Calculated properties

1. cubic indium(III) antimonide (InSb) in F-43m, no. 216, Bi_Sb at the (111) intrinsic stacking fault, charge 0, relative to its site in the bulk: HSE06 on r2SCAN geometries (VASP) (remark: not checked against measurements) E_site (hexagonal stacking, 0.5 Å from the fault midplane toward the anion face) -0.003 eV, site energy at 3.3 Å from the fault center toward the cation face (hexagonal stacking) -0.006 eV
2. gas-phase dissociative electron attachment e⁻ + InH(OMe) → InH⁻ + OCH3: PBE0-D3(BJ)//ωB97X-D3(BJ) (remark: not checked against measurements) thermochemical threshold Eth(0 K) 1.36 eV
3. Li5Ni3N3 in P-62m: r2SCAN with spin–orbit coupling (remark: not checked against measurements) areal ballistic conductance for transport normal to the (0001) plane 1.28 ×10¹⁵ S/m², areal ballistic conductance for transport normal to the (10-10) plane 0.109 ×10¹⁵ S/m², areal ballistic conductance for transport normal to the (11-20) plane 0.113 ×10¹⁵ S/m², areal ballistic conductance for transport normal to the (10-11) plane 1.09 ×10¹⁵ S/m², direction-averaged specific Sharvin conductance 0.652 ×10¹⁵ S/m²
4. the reaction Rh(cyclo[CCHCHCHCH])(CO)2* → Rh(CO)2* + cyclo[CCHCHCHCH]* on Rh(211): rev-vdW-DF2 (remark: this method puts whole depositions too far uphill) ΔEr (each adsorbed species calculated separately) -0.17 eV
5. bond scission in Mo(HCl)N* to give MoN* and HCl* on a β-Mo₂N(001) slab terminated by Mo and N atoms: harmonic transition-state theory on RPBE//rev-vdW-DF2 log10(kf/s⁻¹) at 200 °C 8.2, log10(kf/s⁻¹) at 300 °C 9.0, log10(kf/s⁻¹) at 400 °C 9.5, log10 of the reverse rate coefficient in s⁻¹ per surface site at 300 °C, for unit coverages of the reacting species 11.8
6. β-Si3N4(0001) with 6.0 NH2 and 6.0 NH per nm², C atom (in C6H23HfN6Ti; bonded to 3 H and N; one of 6 alike) of the adsorbed product of the step Hf-N-H* + Ti(NMe2)4 → Hf-N-Ti(NMe2)3* + HNMe2 (earlier: HfCl4 binds at N-H and loses Cl as HCl, then NH3 replaces the grafted group's Cl with NH2, releasing HCl (three times)), coverage 0.67 per nm²: PBEsol ΔSCF on r2SCAN+rVV10 geometries (remark: its lab check passed, but had no case like this; the product may have lower forms) C 1s XPS binding energy referred to the vacuum level of the surface before adsorption and calibrated to a single measured peak 288.98 eV
7. the gas-phase dissociation C3F8⁺ → n-C3F7⁺ + F, parent molecule: octafluoropropane: ωB97M-V//ωB97X-D3(BJ) (remark: not checked against measurements) energy of dissociation at 0 K 2.17 eV
8. gas-phase reaction Ti(NiPr2)4 → TiH(NiPr2)3 + iPrN=CMe2: r2SCAN-D4//PBE0-D3(BJ) (remark: not checked against measurements) ΔH‡_298K for a single step 186.3 kJ/mol
9. 4H-SiC(000-1) with single-bilayer steps and hydrogen passivation everywhere but the reaction site, reaction NH3(g) → NH2* + H* (dissociative adsorption; NH2 goes to the Si atom and H to the C atom) at an atom of a step's edge and a top atom bonded to it (bare Si and bare C), 2.62 nm² cell: r2SCAN+rVV10 ΔZPE‡ (transition state minus adsorbed state) -0.15 eV, ZPE correction to the transition state energy, referenced to the separated reactants 0.00 eV, zero-point energy correction to the adsorption energy before reaction 0.15 eV, ZPE(product) − ZPE(separated reactants) 0.08 eV
10. amorphous form of InGaZnO₄, O atom (bonded to 1 Ga and 2 Zn; 2.77 Å from the defect) at an O vacancy (charge 0; the missing O was bonded to 1 In and 3 Zn; nearest metals Zn at 1.7 Å, Zn at 1.9 Å, In at 2.0 Å, Zn at 2.5 Å and Ga at 3.5 Å): r²SCAN (remark: such values missed their lab check; a learned potential made the glass; it may ionize in a larger cell) ¹⁷O quadrupolar coupling constant C_Q 4.77 MHz, electric field gradient asymmetry parameter 0.81
11. amorphous HfO₂ with 6.7 OH per 100 Å² of surface, reaction O-H* + HfCp(NMe2)3 → O-Hf(C5H5)(NMe2)2* + HNMe2 (HfCp(NMe2)3 = (cyclopentadienyl)tris(dimethylamido)hafnium) at a full inhibitor layer of HCOOH (bound by HCOOH + OH* → CHO2* + H2O; 6.7 per nm²), less one molecule per cell,, 1.19 nm² cell, gas at 10 Pa: transition-state theory on HSE06-D3(BJ)//r2SCAN+rVV10 (remark: not checked against measurements; a lower path may exist; a surface atom is drawn up, over an unknown barrier; from a constrained structure, not a true saddle; one patch of a glass that a learned potential made; other bonds change too; the top may be a constrained point on the way into the layer; with estimated vibrations) base-10 logarithm of the unimolecular rate constant from the adsorbed state in s⁻¹ at 250 °C -13.6
12. the reaction SiH2Br* → SiH2* + Br* on Si-terminated TaSi2(10-12): harmonic transition-state theory on RPBE//rev-vdW-DF2 log10(kf/s⁻¹) at 200 °C 10.6, log10(kf/s⁻¹) at 300 °C 11.0, log10(kf/s⁻¹) at 400 °C 11.2, log10 of the reverse rate coefficient in s⁻¹ per surface site at 300 °C, for unit coverages of the reacting species 7.4
13. rutile TiO₂ with 1 Ti replaced by Sc and 1 O by F in a supercell of 16 formula units, lowest arrangement found, stress-free, space group Cm, the ideal rutile cell's axes a ≤ b: LDA (remark: the same calculation in r2SCAN+rVV10 missed its lab check; functionals disagree on how polar it is; the cell is polar, so this may be a frozen ferroelectric's response; undoped rutile TiO2 comes out much too soft) soft TO mode frequency for E ∥ a 61 1/cm, frequency of the soft mode polarized along b 61 1/cm, frequency of the c-polarised soft phonon 68 1/cm, Δε_soft/ε_ion along a 0.29, soft-mode fraction of the ionic dielectric constant along b 0.29, soft-mode fraction of the ionic dielectric constant along c 0.38
14. a 3-atom Pt cluster on bare Ge(100), with buckled dimers (p(2×2)), lowest form found, including any reaction with the surface: GGA-PBEsol (remark: the same calculation in r2SCAN+rVV10 missed its lab check; an atom lies within the surface; it reacts with the surface, and a lower structure may well be missing) Eb = [n E_adatom/slab − E_cluster/slab − (n − 1) E_slab]/n 0.57 eV, energy per atom relative to the bulk metal 0.05 eV
15. Zr(NMe2)4 adsorbed on fluorinated monoclinic ZrO2(-111), with 18.0 F per nm², coverage 0.75 per nm², intact: r2SCAN+rVV10 (remark: not checked against measurements; the surface is metastable, as it has a lower form; a bond of the surface opens) adsorption energy, defined as E(adsorbate/surface) − E(surface) − E(free adsorbate) -2.75 eV
16. gas-phase dissociative ionization e⁻ + Si(allyl)H3 → Si(allyl)H2 + H⁺ + 2 e⁻: r2SCAN-D4//ωB97X-D3(BJ) (remark: not checked against measurements) thermochemical threshold Eth(0 K) 17.31 eV